tetragonal ordered Sn$_{0.5}$Ge$_{0.25}$Si$_{0.25}$ [I$\bar{4}$2d] by DFT-r2SCAN → (∂E$_{g}$/∂T)_V at T ≈ 300 K (fixed cell, r²SCAN phonons) -0.178 meV/K